Computed values

We ran DFT-r2SCAN on ScMoAl (Amm2) and found that its stiffness coefficient c44 is 63.5 GPa, its stiffness coefficient c55 is 51.5 GPa and its stiffness coefficient c66 is 47.5 GPa. We ran DFT-r2SCAN on Ga₄CoLa (Pmma) and found that its absorption cross section per unit volume of a small sphere in water from 400 to 700 nm is 11 μm²/μm³ and its absorption cross section per unit volume of a small sphere in water from 700 to 1350 nm is 2.6 μm²/μm³. When LiMnPO4 (Cmcm) is calculated with r2SCAN+U, the electron effective mass for density of states calculations is 0.52 m_e, the Nc at 300 K is 9.5e+18 per cm³, the energy offset of the next same-spin conduction band is 0.65 eV, the mh is 5.2 m_e, the hole density-of-states effective mass is 9.7 m_e and the effective DOS Nv (T = 300 K) is 7.6e+20 per cm³. We ran DFT-r2SCAN on Pt₂CoNb (P4/mmm) and found that its Co spin moment magnitude (with SOC) is 1.64 Bohr magnetons. We ran r2SCAN+rVV10 on C₈H₇N₃OS (P2₁/c) and found that its formation energy per atom is -0.07 eV atom⁻¹. We ran r2SCAN+rVV10 on Cs2Ag2USe4 (C2/m) and found that its electron effective mass along b is 3.1 m_e and its effective electron mass at 3° to the a* axis is 26 m_e. We ran DFT-r2SCAN on Na5Li3Ti2S8 (C2/c) and found that its stiffness coefficient c44 is 23.6 GPa, its stiffness coefficient c55 is 14.6 GPa, its stiffness coefficient c66 is 14.9 GPa, its stiffness coefficient c15 is -1.7 GPa, its stiffness coefficient c25 is 0.7 GPa and its stiffness coefficient c35 is 2.7 GPa. When SnPaI₆ (C2/m) is calculated with r2SCAN+rVV10, the splitting between the top valence band and the next same-spin band is 0.79 eV. When In₃ZnAsTe₄ (P1) is calculated with r2SCAN+rVV10, the stiffness coefficient c11 is 49.6 GPa, the stiffness coefficient c12 is 27.6 GPa, the stiffness coefficient c13 is 26.1 GPa, the stiffness coefficient c22 is 63.0 GPa, the stiffness coefficient c23 is 17.4 GPa and the stiffness coefficient c33 is 60.2 GPa. When NiIr₂Si (I4/mcm) is calculated with DFT-r2SCAN, the stiffness coefficient c11 is 445 GPa, the stiffness coefficient c12 is 194 GPa, the stiffness coefficient c13 is 185 GPa, the stiffness coefficient c33 is 470 GPa, the stiffness coefficient c44 is 76.8 GPa and the stiffness coefficient c66 is 140 GPa. When Ca2CoSi (R3m) is calculated with r2SCAN+rVV10, the net magnetic moment μ is 0.00 Bohr magnetons per atom. We ran DFT-r2SCAN on Hg₂K₃ (Immm) and found that its absorption cross section per unit volume of a small sphere in water from 400 to 700 nm is 65 μm²/μm³ and its absorption cross section per unit volume of a small sphere in water from 700 to 1350 nm is 9.0 μm²/μm³. When Co₂CaSiC (Cmcm) is calculated with DFT-r2SCAN, the incompressibility is 150 GPa. When SrGaIrO5 (C2/c) is calculated with DFT-r2SCAN, the largest sphere-integrated spin magnetic moment is 0.70 Bohr magnetons. When Hf₅C₄O (C2/m) is calculated with DFT-r2SCAN, the shear modulus is 184 GPa, the modulus of elasticity in tension is 440 GPa, the Poisson's ratio (μ) is 0.19, the volumetric mass density is 12.8 g/cm^3, the bulk modulus (K) is 240 GPa and the universal anisotropy index A^U is 0.02. We ran r2SCAN+U on Mg14ZnCoO16 (P4/mmm) and found that its hole effective mass along c is 4.5 m_e.